Compound & Space group & Method & Mean density of states in a window of roughly ±0.4 eV centred on E$_F$ [states/eV per atom] & Voigt–Reuss–Hill shear modulus [GPa] & E$_{Hill}$ [GPa] & Polycrystalline Poisson's ratio ν (Hill average) & v$_L$ (polycrystal) [km s⁻¹] & v$_t$ (polycrystal) [km s⁻¹] \\
\hline
Ba$_4$Sr$_2$AlGaO$_2$ & I4/mmm & vdW-DF3-opt1 & 0.667 & 22.70 & 57.12 & 0.259 & 3.821 & 2.181 \\